Calculated properties

compound, symmetry, system, method, remark, result, measured
La5YO9, P3m1, "neutral La vacancy (site 2 of 5), 45-atom cell, from the pure elements", GGA-PBEsol, doubtful: it includes the strain energy of another functional's geometry, defect formation energy 12.74 eV, -
(110) Ni2LaSiGe surface, "I4mm, #107", 6.2 Å slab, GGA-PBEsol, -, mean distance to the nearest neighbour 2.413 Å; distance between the film's outermost nuclei 4.261 Å; shortest distance between two atoms 2.190 Å, -
Co3Ti3SiGe2, "P-6, #174", -, GGA-PBE, -, net moment 0.06 μB per atom, -
CaF2, Pnma, "Bi substituting for Ca, 1 in 8", GGA-PBE, -, lattice constant a 6.161 Å; lattice constant b 3.786 Å; lattice constant c 7.092 Å; mean distance from the doped site to its 7 nearest neighbours 2.570 Å; change in volume per atom 6.448 %, -
(0001) Bi3Pt2Sb surface, "R-3, #148", 11.9 Å slab, PET-MAD-S 1.6 (machine-learned potential), -, surface energy 0.96 J/m², -
TiSiC2, "R3m, #160", -, HSE06, -, calculated band gap 2.07 eV, -
(010) ZrGeO4 surface, "Cmmm, #65", 6.8 Å slab, r²SCAN, -, surface energy 1.01 J/m², -
LiNa3Br3Cl, "R3m, #160", -, GGA-PBE, -, energy of formation -1.64 eV per atom, -
Co8FeSe4S4, "I4/mmm, #139", -, PET-OMat-S (machine-learned potential), -, energy of formation -0.32 eV per atom, -
Sb2SeTe2, "R3m, #160", "free-standing 2D crystal, thickness 1 layer", LDA, -, energy of formation -0.08 eV per atom, -
zinc-blende ZnSe, F-43m, -, LDA, -, calculated widest gap near the Fermi level 1.102 eV; calculated gap between filled and empty levels 1.102 eV, band gap 2.6 eV (0 K)
IrSi, P213, "(001) surface, 7.1 Å film", SevenNet-l3i5 (machine-learned potential), -, surface energy 0.97 J/m², -
stishovite (SiO2), "P42/mnm, #136", "(001) biaxial strain, ε∥ = +1.2%", GGA-PBE, -, lattice constant a 4.284 Å; lattice constant c 2.678 Å, "unstrained SiO2 (stishovite, P42/mnm): a = 4.179, c = 2.665 Å (298 K, X-ray diffraction)"
L12 PdAu3, Pm-3m, -, PET-MAD-S 1.6 (machine-learned potential), -, bulk modulus 119 GPa, -
Hf2MgO5, "Cmcm, #63", -, GGA-PBEsol, -, calculated smallest direct gap 4.772 eV, -
(110) AlCuCoV surface, "P4mm, #99", 7.8 Å slab, SevenNet-l3i5 (machine-learned potential), -, surface energy 1.85 J/m², -
Fe2PBr, "P4mm, #99", "free-standing 2D crystal, 4L", rev-vdW-DF2, -, cleavage energy 0.54 J/m², -
SnGeSiN4, "Cc, #9", "Nb-for-Sn substitution, substitution level 1/4", TPSS, -, calculated widest gap near the Fermi level 1.572 eV; calculated gap between filled and empty levels 0.000 eV, -
δ-MoN, "P63mc, #186", -, GGA-PBE, -, lattice constant a 5.743 Å; lattice constant c 5.659 Å, "a = 5.725, c = 5.608 Å (hexagonal, superstructure cell with doubled axes)"
Hf5CN4, "R-3m, #166", "neutral N-site vacancy (site 1 of 2), 30-atom simulation cell", LDA, doubtful, density of states within about 0.4 eV of the Fermi level 0.277 states/eV per atom, -
Ni5Ti, "F-43m, #216", "neutral Ti-site vacancy, 24-atom simulation cell", LDA, -, mean outward shift of the defect site's first shell of neighbours 0.014 Å; largest shift of a host atom 0.061 Å, -
(001) LiRbF2 surface, "C2/c, #15", 11.6 Å slab, HSE06@PBE, -, electron affinity 0.74 eV, -
(100) FeB-type HfSi surface, -, 13.6 Å slab, GGA-PBEsol, -, work function 2.83 eV, -
NbBiAgLiO6, "R3, #146", -, MACE-MPA-0 (machine-learned potential), -, elastic constant C44 51.82 GPa; highest zone-centre vibration of the computed cell 655.5 cm⁻¹; Poisson's ratio (Hill average) 0.291; longitudinal speed of sound in a polycrystal 4.886 km/s; transverse speed of sound in a polycrystal 2.651 km/s; elastic Debye temperature 376.1 K, -
(001) SiS2 surface, "Pa-3, #205", 11.4 Å slab, revPBE, "doubtful: the cells may differ in a second way, such as a distortion that only some of them made, so their differences needn't come from the stated change", surface energy -1.70 J/m², -
(010) VTa2CN2 surface, "Amm2, #38", 4.5 Å slab, GGA-PBE, -, surface energy 3.16 J/m², -
HgZnTe2, P3m1, "neutral Te-on-Zn antisite (site 3 of 3), 36-atom cell", GGA-PBE, doubtful, net spin moment of the cell 0.124 μB; largest spin moment on one atom 0.031 μB, -
(11-20) HgMgSe2 surface, "R3m, #160", 8.6 Å slab, HSE06@PBE, -, calculated band gap 2.17 eV, -
LaTaO4, P2/c, -, GGA-PBEsol, -, energy of formation -3.31 eV per atom, -
CdMnTi2O6, Pc, "In substituting for Cd, 1 in 4", GGA-PBEsol, "not the ground state; doubtful: the moment doesn't fit the electron count, so bands are partly filled on this k-mesh", calculated widest gap near the Fermi level 0.890 eV; calculated gap between filled and empty levels 0.000 eV, -
Li4NH, I41/a, "(001) surface, 4.9 Å film", LDA, -, surface energy 0.97 J/m², -
face-centered cubic Co, -, -, GGA-PBE, -, net moment 1.63 μB per atom, "saturation moment per atom 1.7 μB (fcc, bulk phase value)"